DFT results

formula; space group; method; result
YMgPd; P6̄2m, #189; DFT-r2SCAN; bulk elastic modulus 76 GPa
VW₂MnB₄; Imm2, #44; DFT-r2SCAN; "modulus of rigidity 217 GPa; Young's modulus of elasticity 525 GPa"